First-principles data

Calculations on LiO₃W (space group P2₁/c) with r²SCAN+rVV10 yield a shear modulus of 73 GPa and a Young's modulus of 182 GPa.
Calculations on O₄SnTa (space group C2/c) with r2SCAN meta-GGA yield a computed least direct gap of 2.61 eV.
Calculations on O₃TeZr₂ (space group P4/nmm) with r²SCAN+rVV10 yield a density of 6.46 g/cm³, an energy above competing phases of 35 meV/atom and a cohesive energy of 6.92 eV/atom.
With HSE06 hybrid DFT, we obtain for ZnSiSb2 (space group I-42d) a formation energy of -0.04 eV per atom.
With r2SCAN meta-GGA, we obtain for the (0001) surface plane of CTi₃ (space group R3̄m) a work function of 4.78 eV.
With r²SCAN+U, we obtain for PbV2O7 (space group C2) a formation energy of -1.91 eV per atom.
With HSE06 hybrid DFT, we obtain for Mg₄Se₃Te (space group Pm3̄m) a computed least direct gap of 2.02 eV and a computed band gap with spin-orbit coupling of 1.82 eV.
With strained cells' stresses (r²SCAN+rVV10), we obtain for orthorhombic OPb (temperature: 300, carriers: electrons, doping: 19) a longitudinal modulus, as AMSET was given it of 49 GPa.
With r²SCAN+rVV10, we obtain for the (213̄0) surface plane of KTe₃W₃ (space group P6₃/m) a surface energy of 0.33 J/m².
Calculations on BiLa₃Ni (space group Pnma) with r2SCAN meta-GGA yield a bulk modulus of 41 GPa.
Calculations on Ca₉In₂O₁₂ (space group P1̄) with r2SCAN meta-GGA yield a magnetic moment of 0.00 μB per atom.
With r2SCAN meta-GGA, we obtain for a neutral Ca vacancy in Ca3Sn2Te4 (space group R-3m) a change of the net moment by a vacancy of 0.00 μB.
With r²SCAN+rVV10, we obtain for the (110) surface plane of BaCa₃Se₂Te₂ (space group P4/nmm) a surface energy of 0.41 J/m².
With r2SCAN meta-GGA, we obtain for C₄Cr₄Th (space group I4/m) a magnetic moment of 0.00 μB per atom.
Calculations on the (112̄0) surface plane of N-phase NaNbO₃ with r²SCAN+rVV10 yield a surface energy of 1.29 J/m².
With r2SCAN meta-GGA, we obtain for Ir₂MgO₆ (space group P4₂/mnm) a density of 8.84 g/cm³, an energy above competing phases of -52 meV/atom, a cohesive energy of 5.02 eV/atom and a states at Fermi level of 0.22 per eV per atom.
With r2SCAN meta-GGA, we obtain for the (011̄3) surface plane of BaLi₂Sb₂Sr (space group P3̄m1) a surface energy of 0.64 J/m².
Calculations on the (110) surface of BaSrMgWO6 (space group F-43m) with r2SCAN meta-GGA yield an ionization energy of 5.86 eV.
With r²SCAN+rVV10, we obtain for the (110) surface plane of CdIn₂S₈Zr₂ (space group Imm2) an ionization energy of 6.61 eV.
Calculations on Ba₂BiO₆Ta (space group R3̄) with r2SCAN meta-GGA yield a hole self-trapping energy of 0.31 eV and a depth of the self-trapped hole's level of 1.21 eV.
With r²SCAN+U, we obtain for Cs₃InNb₄O₂₄W₄ (space group P1) a volume of 15.8 Å³ per atom.
Calculations on GeNiTe (space group P2₁3) with r2SCAN meta-GGA yield a formation energy of -0.12 eV per atom.
With r²SCAN+rVV10, we obtain for Ca₂Se₅Y₂ (space group P3̄m1) a magnetic moment of 0.00 μB per atom.
With r2SCAN meta-GGA, we obtain for CaGa₂O₆Si (space group P1̄) a density of 4.50 g/cm³, an energy above competing phases of 12 meV/atom and a cohesive energy of 5.63 eV/atom.
Calculations on Ac₈O₂₄Sc₇Y (space group P1̄) with r2SCAN meta-GGA yield a formation energy of -3.81 eV per atom.
Calculations on AgF₄Li (space group Cmc2₁) with r²SCAN+rVV10 yield a formation energy of -1.88 eV per atom.
With r²SCANh, we obtain for Al₁₅LaN₂₄Y₈ (space group P1) (no spin) a density of 4.32 g/cm³.
Calculations on In₂₃MgS₄₈Sc₇Tc (space group R3) with r2SCAN meta-GGA (remark: the magnetic order is undecided) yield a largest atomic moment of 1.97 μB.
With r2SCAN meta-GGA, we obtain for Co₂Fe₄GaSb₂ (space group Cmcm) a largest atomic moment of 2.94 μB, a magnetisation of 1.21 T and a size of the spin polarisation at Fermi level of 24 %.
With r2SCAN meta-GGA, we obtain for B₄HfTa (space group P6/mmm) a shear modulus of 236 GPa and a Young's modulus of 554 GPa.
With r²SCAN+U, we obtain for CrGe₇Ni₈O₄₈Te₈ (space group P312) (remark: the magnetic order is undecided) a largest atomic moment of 1.76 μB, a magnetisation of 0.09 T and a lead of parallel spins over the best other order of -8 meV per magnetic atom.
Calculations on the (0001) surface of LaScHf2N4 (space group R-3m) with r2SCAN meta-GGA yield a work function of 3.11 eV.